Calculated properties

| crystal | symmetry | case | theory | remark | bulk modulus [GPa] |
|---|---|---|---|---|---|
| triclinic Cu₂ZnSnO₄ | P1 | - | SevenNet-0 (machine-learned potential) | - | 119 |
| hexagonal Ba₂AgNiSb₂ | P6̄m2 | - | MACE-MPA-0 (machine-learned potential) | - | 45 |
| tetragonal BaAgGa₆ | P4/mmm | - | PET-OMat-S (machine-learned potential) | - | 48 |
| tetragonal RhCd₃Cu₄ | I4/mmm | - | DFT-PBEsol | - | 128 |
| trigonal NbWRh₆ | P3̄m1 | - | PET-OMat-S (machine-learned potential) | - | 257 |
| orthorhombic MnFe₆Al₅ | Cmmm | - | MACE-MPA-0 (machine-learned potential) | - | 136 |
| tetragonal Au₂WS₄ | I4̄2m | - | r2SCAN+rVV10 | - | 33 |
| triclinic CrPtF₆ | P1̄ | lattice fixed to that of CuPtF₆ | SevenNet-0 (machine-learned potential) | doubtful | 38 |